Simulation summary

MnCoTe2 [Pmma] (-3% biaxial strain in the (001) plane, other dimensions held) was studied in GGA-PBEsol, where its nearest-neighbor distance averaged over all atoms equals 2.556 Å, its minimum first-shell distance around Te equals 2.553 Å and its maximum first-shell bond length around tellurium equals 2.640 Å.

wurtzite AsGa (-2.4% uniaxial strain along [1-100], other dimensions held) was studied in GGA-PBEsol, where its nearest-neighbor distance averaged over all atoms equals 2.431 Å, its minimum first-shell distance around As equals 2.431 Å and its maximum first-shell bond length around arsenic equals 2.459 Å.

Within GGA-PBE, CoNiTiY [Pmc21] (on the lattice of YScCoNi) is found to have a nearest-neighbor distance averaged over all atoms of 2.451 Å.

Within GGA-PBEsol, O6Pb2SnZr [Pmm2] (on the lattice of Pb2TiSnO6) is found to have a nearest-neighbor distance averaged over all atoms of 2.091 Å and a Zr-site bond length averaged over the 5 nearest neighbours of 2.012 Å.

Within GGA-PBE, LuO6Y3 [R3] (+3.6% biaxial strain in the (0001) plane, other dimensions held) is found to have a nearest-neighbor distance averaged over all atoms of 2.295 Å, a minimum first-shell distance around Y of 2.301 Å and a maximum first-shell bond length around yttrium of 2.401 Å.

Within GGA-PBEsol, Cs2F6FeNa [Fm-3m] (-4.5% biaxial strain in the (001) plane, other dimensions held) is found to have a nearest-neighbor distance averaged over all atoms of 2.174 Å, a minimum first-shell distance around F of 1.940 Å and a maximum first-shell bond length around fluorine of 1.968 Å.

Within GGA-PBEsol, MoN2Ta [Imm2] (+2.4% uniaxial strain along [010], other dimensions held) is found to have a nearest-neighbor distance averaged over all atoms of 2.203 Å, a minimum first-shell distance around Ta of 2.198 Å and a maximum first-shell bond length around tantalum of 2.229 Å.

Within GGA-PBE, BiGe2SbSe4Te [Cm] (-3.6% biaxial strain in the (100) plane, other dimensions held) is found to have a nearest-neighbor distance averaged over all atoms of 2.669 Å, a minimum first-shell distance around Ge of 2.562 Å and a maximum first-shell bond length around germanium of 2.858 Å.

AlInN10Sc8 [P4/m] (+4.5% shear strain between [110] and [001]) was studied in GGA-PBEsol, where its nearest-neighbor distance averaged over all atoms equals 2.175 Å, its minimum first-shell distance around Sc equals 2.154 Å and its maximum first-shell bond length around scandium equals 2.305 Å.

Within GGA-PBEsol, WPtNi [Imm2] (+2.4% shear strain between [001] and [100]) is found to have a nearest-neighbor distance averaged over all atoms of 2.619 Å, a minimum first-shell distance around Pt of 2.618 Å and a maximum first-shell bond length around platinum of 2.715 Å.

O4SiSn [Pmn21] (+2.4% biaxial strain in the (001) plane, other dimensions held) was studied in GGA-PBE, where its nearest-neighbor distance averaged over all atoms equals 1.894 Å, its minimum first-shell distance around Si equals 1.792 Å and its maximum first-shell bond length around silicon equals 1.964 Å.

Within r2SCAN meta-GGA, LiMnVF6 [P42nm] (-2.25% biaxial strain in the (110) plane, other dimensions held) is found to have a nearest-neighbor distance averaged over all atoms of 1.948 Å, a minimum first-shell distance around Li of 1.932 Å and a maximum first-shell bond length around lithium of 2.041 Å.

Hf5Ta [P-62m] (on the lattice of ScHf5) was studied in r2SCAN meta-GGA, where its nearest-neighbor distance averaged over all atoms equals 3.101 Å and its Ta-site bond length averaged over the 12 nearest neighbours equals 3.145 Å.

Within GGA-PBEsol, a sheet of InTe is found to have a nearest-neighbor distance averaged over all atoms of 2.795 Å, a z_max − z_min of the atomic positions of 5.543 Å, an a of 4.268 Å and a Te-site bond length averaged over the 3 nearest neighbours of 2.830 Å.

AgAl2Ti [P-6m2] (on the lattice of AgCuAl2) was studied in GGA-PBE, where its nearest-neighbor distance averaged over all atoms equals 2.689 Å and its Ti-site bond length averaged over the 12 nearest neighbours equals 2.806 Å.

PbZrO3 [P4mm] (on the lattice of PbVO3) was studied in rev-vdW-DF2, where its nearest-neighbor distance averaged over all atoms equals 2.077 Å and its mean first-shell distance at the Zr site equals 1.950 Å.

Within GGA-PBEsol, ZrNiSi2 [P4/mmm] (on the lattice of TiNiSi2) is found to have a nearest-neighbor distance averaged over all atoms of 2.575 Å and a Zr-site bond length averaged over the 12 nearest neighbours of 2.607 Å.

Ni [Fm-3m] (+1.5% biaxial strain in the (001) plane, other dimensions held) was studied in GGA-PBE, where its nearest-neighbor distance averaged over all atoms equals 2.507 Å, its minimum first-shell distance around Ni equals 2.507 Å and its maximum first-shell bond length around nickel equals 2.525 Å.

Within GGA-PBEsol, AlCaLaO4 [I4mm] (on the lattice of SrLaAlO4) is found to have a nearest-neighbor distance averaged over all atoms of 2.077 Å and a Ca-site bond length averaged over the 9 nearest neighbours of 2.597 Å.

S8Sn2TiZr [P2/m] (+1.6% biaxial strain in the (001) plane, other dimensions held) was studied in PBE+D3(BJ), where its nearest-neighbor distance averaged over all atoms equals 2.526 Å, its minimum first-shell distance around S equals 2.468 Å and its maximum first-shell bond length around sulfur equals 2.641 Å.

Ba2LaAg5S6 [C2/m] (+2.4% biaxial strain in the (001) plane, other dimensions held) was studied in GGA-PBEsol, where its nearest-neighbor distance averaged over all atoms equals 2.624 Å, its minimum first-shell distance around Ag equals 2.386 Å and its maximum first-shell bond length around silver equals 2.995 Å.

Within GGA-PBE, Li6O6Te [R-3] (+3.6% biaxial strain in the (0001) plane, other dimensions held) is found to have a nearest-neighbor distance averaged over all atoms of 1.997 Å, a minimum first-shell distance around Li of 2.023 Å and a maximum first-shell bond length around lithium of 2.198 Å.

NPbSbSn [P3m1] (on the lattice of PbZrNSb) was studied in GGA-PBE, where its nearest-neighbor distance averaged over all atoms equals 2.434 Å and its Sn-site bond length averaged over the 3 nearest neighbours equals 2.184 Å.

NbTaSi [Ima2] (on the lattice of HfTaSi) was studied in r2SCAN meta-GGA, where its nearest-neighbor distance averaged over all atoms equals 2.647 Å and its Nb-site bond length averaged over the 15 nearest neighbours equals 3.084 Å.

HfMgSb2 [R-3m] (on the lattice of MgHfBi2) was studied in DFT-LDA, where its nearest-neighbor distance averaged over all atoms equals 2.940 Å and its Sb-site bond length averaged over the 6 nearest neighbours equals 2.962 Å.

Ge3Si3Sn4 [R3m] (+1.8% shear strain between [11-20] and [0001]) was studied in GGA-PBEsol, where its nearest-neighbor distance averaged over all atoms equals 2.524 Å, its minimum first-shell distance around Si equals 2.350 Å and its maximum first-shell bond length around silicon equals 2.584 Å.

Ba2O6SnZr [Cmmm] (on the lattice of Pb2ZrSnO6) was studied in GGA-PBEsol, where its nearest-neighbor distance averaged over all atoms equals 2.227 Å and its Ba-site bond length averaged over the 4 nearest neighbours equals 2.910 Å.

TaC [Fm-3m] (on the lattice of PaC) was studied in GGA-PBEsol, where its nearest-neighbor distance averaged over all atoms equals 2.515 Å and its Ta-site bond length averaged over the 6 nearest neighbours equals 2.515 Å.

Within GGA-PBEsol, a freestanding sheet of MoNbS4 is found to have a nearest-neighbor distance averaged over all atoms of 2.410 Å, a z_max − z_min of the atomic positions of 3.116 Å, an a of 3.233 Å, a unit cell dimension b of 5.607 Å and a Nb-site bond length averaged over the 6 nearest neighbours of 2.441 Å.

AsBrCuGa [I212121] (-2.25% uniaxial strain along [100], other dimensions held) was studied in GGA-PBE, where its nearest-neighbor distance averaged over all atoms equals 2.430 Å, its minimum first-shell distance around Cu equals 2.346 Å and its maximum first-shell bond length around copper equals 2.608 Å.

Within GGA-PBEsol, a sheet of In3GaS4 (+0.5% biaxial strain in its plane) is found to have a nearest-neighbor distance averaged over all atoms of 2.451 Å, a z_max − z_min of the atomic positions of 5.126 Å and a maximum first-shell bond length around gallium of 2.627 Å.

Within GGA-PBE, TiNbCu2 [Pmm2] (on the lattice of TiVCu2) is found to have a nearest-neighbor distance averaged over all atoms of 2.602 Å and a Nb-site bond length averaged over the 12 nearest neighbours of 2.677 Å.